{"compound": "zinc-blende GaP", "space_group": "F-43m", "system": "N on P's site next to interstitial H, charge 0, C3v symmetry, local vibrational mode: the 4th highest of 4", "method": "DFT (r2SCAN)", "kinetic energy distribution (KED) fraction for the N atom in the defect": 0.70, "kinetic energy distribution (KED) fraction for the H atom in the defect": 0.05, "angular deviation from ⟨111⟩ of the motion of the nitrogen atom in the defect [deg]": 0}
{"compound": "NiAl(110) (clean surface)", "system": "C atom (in a molecule with no bond to the surface; bonded to 3 H and N; C-N 1.44 Å; one of 8 alike) of intact adsorbed Ta(NMe2)5, adsorbate coverage of 1.08 per nm²", "method": "r2SCAN+rVV10", "shortest C–H bond [Å]": 1.09, "longest C–H bond length [Å]": 1.11, "height above the topmost non-hydrogen atom of the adsorbate-free surface [Å]": 3.4}
{"compound": "H at an O vacancy site in amorphous Sn Zn oxide with Sn and Zn in the atomic ratio 1:1", "method": "DD-PBE0", "remark": "a learned potential made the glass; not checked against measurements; only 4 of 12 sites gave a value", "σ of the lowest single-hop Em over sites (H transfer from metal to metal, charge +1) [eV]": 0.48}
{"compound": "reaction Sc(Me-amd)Cp2* → Sc(Me-amd)(Cp)* + (Cp)* on Al/Sc-terminated Al3Sc(111) precovered with 6.9 H per nm²", "system": "2.03 nm² cell, Me-amd: N,N'-dimethylacetamidinate", "method": "harmonic transition-state theory on RPBE//rev-vdW-DF2", "remark": "the search may have missed a lower arrangement of the layer; the barrier may be far too high, as the top wasn't joined to the reactant; no saddle, as the path falls straight to the products; may be too fast, as any rise to the separated fragments isn't counted; the reactant is unbound in this method, so this means little", "decadic logarithm of the forward rate coefficient in s⁻¹ at 200 °C": -2.2, "decadic logarithm of the forward rate coefficient in s⁻¹ at 300 °C": 0.1, "decadic logarithm of the forward rate coefficient in s⁻¹ at 400 °C": 1.7}
{"compound": "LaLuO₃ with the perovskite structure", "system": "(110) film, 0% epitaxial strain, P1̄ phase, pseudocubic a ≤ b, monodomain, at constant strain and T = 0 K", "method": "DFT (PBEsol)", "remark": "not checked against measurements", "cross-plane relative permittivity εr from the D–E chord between ±1 MV/cm": 34.0, "out-of-plane induced polarization at 1 MV/cm [μC/cm²]": 2.93, "volumetric energy storage density (ESD) at 1 MV/cm applied across the film thickness [J/cm³]": 1.47}
{"compound": "wurtzite AlN", "system": "Hg on the Al site, charge 0, spin 1/2, about C3v symmetry, nucleus: Al with 4 N at 1.89 to 1.92 Å, 7.17 Å from the atom with the most spin", "method": "DD-PBE0 on HSE06 geometries", "quadrupole coupling constant CQ(²⁷Al) [MHz]": 2.62, "net spin within the atom's Voronoi cell [electrons]": 0.003}
{"compound": "aqueous cleavage of the Si-Si bond of Si(OH)3-SiH2PH2 (a cluster model of phosphorus-doped silicon) by HF", "system": "with 3 extra explicit water molecules and 1 M etchant, via an associative route", "method": "DLPNO-CCSD(T)/CBS//B3LYP-D4 plus ωB97M-V/SMD solvation", "remark": "this method missed its lab check; the change with temperature is unreliable", "log10 of the reaction rate per bond in 1/s from the Eyring equation at 80 °C with 1 M etchant": -1.5}
{"compound": "hydroxylated monoclinic HfO2(001), with 7.6 bridging OH per nm², then modified (OH replaced by Br: 0.9 per nm²)", "system": "recoil ejection of Br from the surface, Br knocked outward at 0° to the surface normal, no atom higher, 1 Br-Hf bond to the substrate, 1.06 nm² supercell at 0 K", "method": "DFT (r2SCAN)", "pre-recoil Br–Hf bond distance between the kicked species and the surface [Å]": 2.81, "q_Bader of the kicked Br (before the kick) [e]": -0.71, "mean partial charge from Bader analysis on the hafnium attached to it before momentum transfer [e]": 2.63}
{"compound": "amorphous InGaZnO_x (In/Ga/Zn molar ratio 2/1/3)", "system": "O atom (bonded to 1 In, 1 Ga and 2 Zn; 2.98 Å from the defect) at an O vacancy (charge +2; the missing O was bonded to 3 In and 1 Zn; nearest metals In at 2.2 Å, Zn at 2.4 Å, In at 2.4 Å, In at 2.5 Å and Zn at 2.8 Å)", "method": "HSE06 on r2SCAN geometries", "remark": "such values missed their lab check; a learned potential made the glass", "nuclear quadrupole coupling constant C_Q of ¹⁷O [MHz]": -2.53}
{"compound": "fluorinated bixbyite In2O3(111), with 3.4 F per nm²", "system": "ligand transfer F* + Hacac → acac* + HF, which hands acac to a top In atom (originally bonded to 3 O and 3 F), 1.78 nm² cell", "method": "HSE06-D3(BJ)//r2SCAN+rVV10", "remark": "not checked against measurements; the reagent may bind far more strongly at the surface's O", "E_ads before reaction (negative = bound) [eV]": -0.88}
{"compound": "a-Ga-Zn-O (cation ratio Ga:Zn = 1:5)", "system": "O atom (bonded to 4 Zn; 2.84 Å from the defect) at an O vacancy with one H 2.8 Å away (charge -1; as H on metal; the missing O was bonded to 1 Ga and 2 Zn; the metals nearest to the vacant site are Zn at 1.5 Å, Ga at 1.6 Å, Zn at 1.9 Å, Zn at 3.2 Å and Zn at 3.5 Å)", "method": "HSE06 on r2SCAN geometries", "remark": "such values missed their lab check; a learned potential made the glass; metals trap two of the electrons, and in HSE06 such forms are almost never as stable as charge +1; the sign means little, as η is near 1", "nuclear quadrupole coupling constant C_Q of ¹⁷O [MHz]": -2.16}
{"compound": "one fluorine atom introduced into the amorphous Ru₇₂B₂₈ structure", "system": "mean across supercells, quantum tunneling not included", "method": "PBEsol + harmonic transition-state theory on rescaled r2SCAN geometries and vibrations", "remark": "not checked against measurements; a most stable site has a host atom moved to another place, and a lower one may have been missed; a site's energy may be too low, if the glass itself settled; for H in metallic glasses such barriers are mostly above the measured ones; a learned potential made the glass; may be off by several orders of magnitude", "decimal logarithm of diffusivity D in m²·s⁻¹ at T = 25 °C": -41.2, "decimal logarithm of diffusivity D in m²·s⁻¹ at T = 100 °C": -34.3, "decimal logarithm of diffusivity D in m²·s⁻¹ at T = 400 °C": -22.1}